We ran transition-state theory on r2SCAN+rVV10 on the reaction RuCp2 → C10H9Ru* + H* (by C-H scission; RuCp2 = bis(cyclopentadienyl)ruthenium) at a full inhibitor layer of acetic acid (bound by AcOH → C2H3O2* + ½ H2; 7.6 per nm²) on clean Ru(0001) surface (1.57 nm² supercell, gas pressure 10 Pa) (remark: not checked against measurements; from a constrained structure, not a true saddle; the inhibitors move aside, over an unknown barrier; with estimated vibrations) and found that its log10 of the frequency factor for reaction of the adsorbed molecule in s⁻¹ at 250 °C is 12.1 and its log k (base 10, k in s⁻¹) for the surface reaction from the adsorbed state at 250 °C is -46.7.
When the dissociative attachment process e + MoOCl → Cl⁻ + MoO in the gas phase is calculated with B2GP-PLYP-D3(BJ)//ωB97X-D3(BJ) (remark: not checked against measurements), the minimum energy thermochemically required for the reaction at 0 K is 1.28 eV.
We ran LAK on r2SCAN geometries on the F-43m SiGe host with boron incorporated at 3.7% of the silicon lattice positions (8.7×10²⁰ cm⁻³) (ordered alloy, neutral dopants in a periodic supercell, undoped r2SCAN lattice parameters, without SOC) (remark: not checked against measurements) and found that its number of free holes contributed by each dopant atom is 1.
We ran r2SCAN+rVV10 on a loss peak (mostly the O-H stretch of weakly hydrogen-bonded OH bonded to Si) in the infrared difference spectrum (after less before, reacting groups only, field normal to the surface, 20 cm-1 line width) of the step O-H* + RuCp2 → O-Ru(C5H5)* + CpH on α-cristobalite SiO₂(101) slab bearing 4.9 single silanols (≡Si-OH) per square nanometer of surface (A_cell = 1.6 nm²) (remark: not checked against measurements; the product may have lower forms) and found that its magnitude of the negative IR difference peak per cell, as the intensity of one line of equal height is 18 km/mol.
We ran DFT-r2SCAN on substitutional manganese in diamond-cubic Ge in Fd3̄m (μ_tot(q = 0) = 3 μB, μ_tot(q = -1) = 4 μB) (remark: may be a broken-symmetry spin state; depends on the cell's size; such values missed their lab check) and found that its emission bandwidth at 0 K for hole capture by a center of charge -1 is 0.04 eV.
We ran transition-state theory on r2SCAN+rVV10 on the reaction Hf(NMe2)4 → C8H23HfN4* + H* (by C-H scission; Hf(NMe2)4 = tetrakis(dimethylamido)hafnium) at a full inhibitor layer of methanethiol (bound by MeSH → CH3S* + ½ H2; 8.1 per nm²) on clean W(110) surface (1.48 nm² supercell, gas pressure 10 Pa) (remark: not checked against measurements; with estimated vibrations) and found that its activation energy for reaction out of the adsorbed state from the Arrhenius equation at 250 °C is 3.20 eV, its log10 of the frequency factor for reaction of the adsorbed molecule in s⁻¹ at 250 °C is 8.5, its log k (base 10, k in s⁻¹) for the surface reaction from the adsorbed state at 250 °C is -22.3 and its log10 of the reaction probability per impingement at T = 250 °C is -34.9.
We ran PBE0-D3(BJ) on r2SCAN+rVV10 geometries on one N2 molecule in hydrogenated amorphous silicon carbonitride (SiCN:H) with 39% H (modelled as Si36N22C28H54) (at one cell's lowest site, centred 2.17 Å from the nearest atom of the undisturbed glass, closest contact N to H 2.57 Å) (remark: not checked against measurements; the glass is a bond-switching model) and found that its ΔE_sol (free gas → dissolved state, negative if exothermic) is -0.14 eV.
When an isolated Cu adatom on Mo(110) with 25% Pb in the top layer is calculated with transition-state theory on RPBE with r2SCAN+rVV10's prefactor (remark: not checked against measurements; the added element's arrangement is assumed), the single-path hopping rate in the most favourable direction at 25 °C is 220 s⁻¹, the single-path hopping rate in the most favourable direction at 100 °C is 29000 s⁻¹, the single-path hopping rate in the most favourable direction at 250 °C is 7.3e+06 s⁻¹ and the single-path hopping rate in the most favourable direction at 400 °C is 1.6e+08 s⁻¹.
We ran r2SCAN ΔSCF on a Zn atom (neighbours O at 1.85, 1.88 and 1.91 Å; nearest metal Zn at 3.04 Å; 2.62 Å from the defect) at an O vacancy (charge +2; the missing O was bonded to 1 Ga and 3 Zn; nearest metals Ga at 2.1 Å, Zn at 2.4 Å, Zn at 2.4 Å, Zn at 2.6 Å and Zn at 2.9 Å) in amorphous indium gallium zinc oxide with an atomic ratio of In:Ga:Zn = 1:3:6 (remark: not checked against measurements; a learned potential made the glass; includes a lasting rearrangement of the glass; without the cell's charged background, about 0.2 eV higher per unit of positive charge) and found that its XPS chemical shift ΔE_b of the Zn 2p level relative to its mean in the defect-free film is 0.45 eV.
We ran PBE0-D3(BJ)//ωB97X-D3(BJ) on the gas-phase dissociative ionization e⁻ + TaCl2(NMe2) → TaCl(NMe2) + Cl⁺ + 2 e⁻ (remark: not checked against measurements; a ground state's spin is unsure) and found that its minimum energy thermochemically required for the reaction at 0 K is 17.83 eV.
We ran HSE06 on r2SCAN geometries on an In atom (bonded to 5 O; 2.71 Å from the defect) at an O vacancy (charge +2; the missing O was bonded to 4 In; nearest metals In at 2.2 Å, In at 2.4 Å, In at 2.4 Å, In at 2.7 Å and In at 4.0 Å) in amorphous In2O3 (remark: such values missed their lab check, which had only other elements; a learned potential made the glass) and found that its ¹¹⁵In NMR quadrupolar coupling parameter C_Q is -212 MHz.
We ran r2SCAN+rVV10 on the reaction P-O + NH3 → P-NH2 + H-O of one molecule with one P-O bond in BPSG oxide with atomic ratios B/Si = 3/14 and P/Si = 2/14 (simulation cell Si₂₈B₆P₄O₇₅) (at one 1.58 Å bond picked for a low transition state and for a low product, with the attacked P bonded to 4 O, and the leaving O to 1 P and 1 Si at an angle of 122° to the bond) (remark: the glass is a bond-switching model; other bonds change too) and found that its ZPE correction to the energy of the unreacted molecule next to the bond (relative to the free gas and bare glass) is 0.17 eV and its zero-point contribution to the energy of reaction (referenced to the isolated molecule and pristine glass) is 0.10 eV.
When the reaction O-H* + HfCp(NMe2)3 → O-Hf(C5H5)(NMe2)2* + HNMe2 (HfCp(NMe2)3 = (cyclopentadienyl)tris(dimethylamido)hafnium) at a full inhibitor layer of butanethiol (bound by BuSH + OH* → C4H9S* + H2O; 3.3 per nm²), less one molecule per cell, on amorphous HfO₂ with 6.7 OH per 100 Å² of surface (slab cell with a surface area of 1.19 nm²) is calculated with ωB97M-V//r2SCAN+rVV10 (remark: not checked against measurements; one patch of a glass that a learned potential made; the separated products may be too high), the E(separated products) − E(separated reactants) is -1.57 eV.
We ran rev-vdW-DF2//r2SCAN+rVV10 on H2O adsorbed on a full inhibitor layer of aniline (bound by aniline + OH* → C6H6N* + H2O; 4.2 per nm²) on Cu₂O(100) surface bearing 5.6 bridging OH groups per nm², representing the native oxide of copper (slab cell with a surface area of 1.43 nm²) (remark: r2SCAN+rVV10 missed its lab check on layers' densities and losses) and found that its molecular ΔE_ads (negative for binding) is -0.39 eV.
When the CH₃CO + O → CH₂CO + OH reaction with all species adsorbed on Ni(111) is calculated with harmonic transition-state theory on r2SCAN+rVV10//rev-vdW-DF2 (remark: the same calculation in rev-vdW-DF2 missed its lab check on barriers; the barrier may be too low, as DFT didn't follow the whole path), the base-10 logarithm of the per-site forward rate constant in s⁻¹ at 200 °C and unit coverages is 3.0, the base-10 logarithm of the per-site forward rate constant in s⁻¹ at 300 °C and unit coverages is 4.6, the base-10 logarithm of the per-site forward rate constant in s⁻¹ at 400 °C and unit coverages is 5.8 and the base-10 logarithm of the per-site reverse rate constant in s⁻¹ at 300 °C and unit coverages is 5.5.
We ran r2SCAN+rVV10//rev-vdW-DF2 on RhCl(PF3)2 adsorbed on Rh(111) precovered with 2.5 Cl per nm² (1.57 nm² cell) (remark: the same calculation in rev-vdW-DF2 missed its lab check on clean surfaces; it may split as it lands; the slab's lower magnetic state isn't used) and found that its ΔE_ads (negative for stable adsorption) is -3.70 eV and its adsorption energy difference from the bare surface (positive if weaker) is 0.16 eV.